| Formula | Space group | Functional | Remark | Energy of formation [eV per atom] |
|---|---|---|---|---|
| Pb5S2SeTe2 | I4mm | GGA-PBE | - | -0.4 |
| Cd2Zn2Se3Te | Pmm2 | PET-MAD-S 1.6 (machine-learned potential) | - | -0.7 |
| hexagonal MoTiN₂ | P6̄m2 | GGA-PBE | - | -1.1 |
| rhombohedral Ga₂YLaO₆ | R32 | GGA-PBEsol | doubtful: it includes the strain energy of another functional's geometry | -2.7 |
| LuGaAl2O6 | R3 | MACE-MPA-0 (machine-learned potential) | - | -3.0 |
| orthorhombic MoTiSi₂ | Pmm2 | SevenNet-l3i5 (machine-learned potential) | doubtful: it relaxed to a cell whose proportions differ from the given one's by over 8% | -0.5 |
| rhombohedral Bi₅Sb₃ | R3m | MACE-MPA-0 (machine-learned potential) | - | 0.0 |
| trigonal ordered Ge₀.₅Si₂Sn₀.₅C₂ | P3m1 | r²SCAN | doubtful: it includes the strain energy of another functional's geometry | 0.3 |